When ordered AlSb0.5P0.5 (space group P-4m2) is calculated with r2SCAN (remark: doubtful: it includes the strain energy of another functional's geometry), the energy of mixing from AlP and AlSb in the F-43m structure is 76.58 meV/atom.